Simulation summary

O<sub>3</sub>S<sub>5</sub>Ti<sub>3</sub>Zr [Amm2, No. 38] / PBE+U (remark: doubtful: the cell and its end members may not have kept one structure) / ΔH<sub>mix</sub> relative to ZrTi<sub>3</sub>O<sub>8</sub> (Cmmm) and ZrTi<sub>3</sub>S<sub>8</sub> (Cmmm) 123.9 meV per atom
TiVO4 [Cmmm], (010) surface, 9.9 Å film / PBE / average DOS within approximately ±0.2 eV of the Fermi level 0.350 states/eV per atom / degree of spin polarisation around E<sub>F</sub> 99.92 % / maximum local spin moment 1.370 μB
WSiC2 [Pmn21], (010) surface, 13.3 Å film / PBEsol / surface energy per unit area 3.0 J/m^2
(010)-oriented orthorhombic platinum silicide surface, 3.6 Å thin film / PBEsol / average DOS within approximately ±0.4 eV of the Fermi level 0.555 states/eV per atom
Cd<sub>3</sub>Se<sub>2</sub>Te<sub>4</sub>Zn<sub>3</sub> [P3m1, No. 156], neutral Se monovacancy (V<sub>Se</sub>) (next to 3 Cd and 1 Zn), supercell of 36 atoms / HSE06@PBE / calculated largest energy gap near the Fermi level 1.077 eV / calculated E<sub>gap</sub> (HOMO-LUMO) 1.077 eV
vanadyl arsenate [P-1, No. 2], 2D form, thickness 1 layer / PBE+D3(BJ) / IP 8.8 eV
vaesite (nickel disulfide), (001)-oriented surface, 5.5 Å thin film / LDA / workfunction 5.3 eV
ZrWTi2C4 [R-3m], (11-20) surface, 7.8 Å film / PET-OMat-S (machine-learned potential) / surface energy per unit area 2.9 J/m^2